Simulation summary

At the MACE-MPA-0 (machine-learned potential) level, S8 Ta3 V1 [P3m1] (remark: doubtful: it includes the strain energy of another functional's geometry) shows a formation enthalpy of -0.98 eV atom⁻¹.